First-principles data

* amorphous Si3N4 with 4.3 × 10¹⁴ F/cm² and 4.3 × 10¹⁴ NH/cm², etch step (*N)SiF3 + COF2(g) → *N(COF) + SiF4(g) (COF2 breaking the last Si-N back bond; once the site has reacted with 2 HF), Si site, reactant r(Si-F) = 1.57, 1.58, 1.58 Å and r(Si-N) = 1.67 Å, rupture of the 1.67 Å bond, A_cell = 1.16 nm²: HSE06-D3(BJ)//r2SCAN+rVV10 (remark: its edge-sharing tetrahedra may be unusually reactive; one patch of a glass that a learned potential made; one site of one small amorphous model; the surface is metastable, as it has a lower form) calculated thin-slab band gap including surface states after the reaction step and removal of any gaseous product 5.09 eV, vacuum-referenced energy of the slab's highest occupied state after reaction and desorption of any volatile product -7.38 eV, E_LUMO of the reacted slab (E_vac = 0, any gas product removed) -2.29 eV
* a-SiO2 (4.1 F/nm²), etch step (*O)SiF3 + CF2(g) → SiF3-CF2-*O (CF2 inserting into the Si-O back bond; once the site has reacted with 1 HF), at a site with one Si that starts bonded to F at 1.56, F at 1.57, F at 1.57 and O at 1.61 Å, whose 1.61 Å bond breaks, 1.45 nm² cell: HSE06-D3(BJ)//r2SCAN+rVV10 (remark: one edge is a state of the slab's back; one patch of a glass that a learned potential made; one site of one small amorphous model; the surface is metastable, as it has a lower form) calculated pre-reaction bandgap of the thin slab with surface states 7.62 eV, highest occupied level of the slab relative to the vacuum level before reaction -9.85 eV, position of the slab's lowest empty level prior to reaction, with the vacuum level set to zero -2.23 eV, calculated thin-slab bandgap (transition state, surface states included) 6.31 eV, calculated energy gap Eg of the thin slab with its surface states after reaction, before product desorption 7.65 eV
* H-covered Si(001)-2×1, reaction GaCH3(g) + H* → GaH(CH3)* (insertion in a surface bond) at a surface Si atom, 2.36 nm² cell: HSE06-D3(BJ)//r2SCAN+rVV10 (remark: its k-points omit Γ, so the gap may be too wide) calculated pre-reaction bandgap of the thin slab with surface states included 2.41 eV, highest occupied level of the slab relative to the vacuum level before the reaction -5.63 eV, slab ε_LUMO referenced to the vacuum level (before reaction) -3.22 eV, calculated electronic gap of the thin slab model with its surface states in the TS structure 1.94 eV, calculated band gap Eg of the thin slab with its surface states in the product-adsorbed configuration 2.41 eV
* amorphous Si2N2O with surface concentrations [NH2] = 1.7 nm⁻², [OH] = 3.4 nm⁻² and [NH] = 3.4 nm⁻², etch step (*NH)2(*O)SiF + HF(g) + H2O(g) → (*NH)(*O)SiF2 + *NH2 + H2O(g) (HF breaking the Si-N back bond, with H2O as the proton's relay), on the Si atom starting with Si–F (1.59 Å), Si–O (1.64 Å) and Si–N (1.69, 1.71 Å) bonds, rupture of the 1.71 Å bond, 1.18 nm² per cell: r2SCAN+rVV10 (remark: one patch of a glass that a learned potential made; one site of one small amorphous model; the surface is metastable, as it has a lower form) calculated pre-reaction bandgap of the thin slab with surface states 4.44 eV, calculated thin-slab bandgap (transition state, surface states included) 4.40 eV
* hydrogen-passivated Si0.5Ge0.5(100)-2×1 surface with a single H bonded to every dimer atom, etch step (*Ge)2(*SiH)Ge(OH) + H2O(g) → (*Ge)(*SiH)Ge(OH)2 + *GeH (H2O breaking the Ge-Ge back bond), 1.22 nm² surface cell: HSE06-D3(BJ)//r2SCAN+rVV10 (remark: its k-points omit Γ, so the gap may be too wide; one random arrangement of the alloy) calculated pre-reaction bandgap of the thin slab with surface states 2.03 eV, highest occupied level of the slab relative to the vacuum level before reaction -5.42 eV, position of the slab's lowest empty level prior to reaction, with the vacuum level set to zero -3.39 eV, calculated thin-slab bandgap (transition state, surface states included) 1.93 eV, calculated energy gap Eg of the thin slab with its surface states after reaction, before product desorption 2.16 eV